With DFT-HSE06, we obtain for Ru4Ni (Immm) a calculated band gap of 0.00 eV.